Computed values

DFT (PBEsol) run on tetragonal NaTaAs2 (I-42d) finished: conduction-band effective mass = 0.87 m₀
MN15-L run on rhombohedral BeHgMg2Te4 (R3m) finished: conduction-band effective mass = 0.14 m₀
r²SCAN-L run on trigonal TiSnPtS6 (P3m1) finished: conduction-band effective mass = 1.02 m₀
DFT (r2SCAN) run on rhombohedral SbCrF6 (R-3) finished: conduction-band effective mass = 1.02 m₀
LAK run on Cs3Ga3Sb2AsH3 (R3) finished: conduction-band effective mass = 0.08 m₀
DFT (r2SCAN) run on orthorhombic Hf2N2Se (Immm) (remark: doubtful) finished: conduction-band effective mass = 0.45 m₀
BLYP run on rhombohedral ordered Mg0.2Cd0.8S0.4Se0.6 (R3m) finished: conduction-band effective mass = 0.09 m₀
EV93 run on tetragonal Cd3WN4 (I-42m) finished: conduction-band effective mass = 0.73 m₀
hybrid DFT (HSE06) run on triclinic GaPSSe3 (P1) finished: conduction-band effective mass = 0.82 m₀
DFT (LDA) run on CuAu-ordered CuGaS2 (P-4m2) finished: conduction-band effective mass = 0.13 m₀ [experiment: CuGaS2 (I-42d): electron mass 0.13 m_e (phase-shift-difference)]
hybrid DFT (HSE06) run on hexagonal FrScTe2 (P63/mmc) finished: conduction-band effective mass = 0.51 m₀
optB88-vdW run on monoclinic ordered Cs0.4Rb0.6H (C2/m) (remark: doubtful) finished: conduction-band effective mass = 0.53 m₀